With r2SCAN+D4, we obtain for C4H6S4 (space group P-1) a density of 1.65 g/cm³ and an energy above competing phases of 161 meV/atom.

Calculations on V2NH (space group I4_1/amd, No. 141) with r²SCAN yield a density of 6.04 g/cm³, an energy above competing phases of 3 meV/atom, a cohesive energy of 4.97 eV/atom and a states at Fermi level of 0.38 per eV per atom.

Calculations on Ca3AlN3 (space group C2/m) with HSE yield a computed band gap of 2.78 eV.

Calculations on CrMnNaTe2 (space group I-4m2, No. 119) with r2SCAN+rVV10 yield a largest atomic moment of 4.09 μB, a magnetisation of 0.00 T and a lead of parallel spins over the best other order of -473 meV per magnetic atom.

Calculations on Pd3Fe (space group I4/mmm, No. 139) with r²SCAN yield a density of 10.82 g/cm³, an energy above competing phases of 6 meV/atom, a cohesive energy of 4.39 eV/atom and a states at Fermi level of 0.46 per eV per atom.

Calculations on ScAuCd2Te4 (space group R-3m, No. 166) with r²SCAN yield a formation energy of -0.68 eV/atom.

With r²SCAN, we obtain for RhCu2 (space group P-3m1) (no spin) a volume of 12.4 Å³/atom.

With r2SCAN+rVV10, we obtain for Eu3IBrF4 (space group I4mm, No. 107) (remark: the magnetic order is undecided) a net magnetic moment of 2.33 μB/atom.

Calculations on TlK (space group Cmce, No. 64) with r²SCAN yield a volume of 40.1 Å³/atom.

With GGA-PBE, we obtain for Fe2NaRbO4 (space group P2_1, No. 4) a largest atomic moment of 3.22 μB, a magnetisation of 0.00 T and a lead of parallel spins over the best other order of -644 meV per magnetic atom.

Calculations on AlSbBr6 (space group C2/m, No. 12) with r2SCAN+D4 yield a volume of 35.3 Å³/atom.

Calculations on W2AgTlO8 (space group P2, No. 3) with HSE yield a computed band gap of 1.78 eV.